monoclinic Cu₂SiSe₃ (Cc), temperature: 600, bands: hse06, carriers: holes, doping: 19; r2SCAN's bands fitted to HSE06's (with spin-orbit coupling); band-gap energy of the bands employed, from HSE06 with spin-orbit coupling (SOC) 1.41 eV
tetragonal MgCdZn₂O₄ (I4̄2m); r²SCAN; crystallographic density Dx 5.39 g/cm3; decomposition energy (negative if stable) 72 meV/atom; E_coh per atom 3.94 eV per atom
monoclinic Rb₅Sb₂P₂(100) slab (C2/m); r²SCAN (remark: perhaps lowered by a distortion); specific surface energy 0.20 J/m²
monoclinic Cd₃Se₂S (Cc); HSE; computed lowest direct bandgap 1.69 eV
scheelite-type AgTcO4 (I41/a); r²SCAN; lattice thermal conductivity along the most conductive direction at room temperature (BTE, r2SCAN) 0.98 W/(m·K)
tetragonal Ti₇Al₆ (I4/mmm); r²SCAN; largest atomic magnetic moment 0.69 μ_B; μ0M 0.00 T; modulus of the electron spin polarization P(EF) 0.00 %; ferromagnetic stabilization energy relative to the lowest competing magnetic order -34 meV per magnetic atom
orthorhombic Cd₅Te₄S (Imm2); r2SCAN+rVV10; computed VBM–CBM gap 0.95 eV
Ca4HfN4 (P-1), (111) surface; r²SCAN; specific surface energy 1.22 J/m²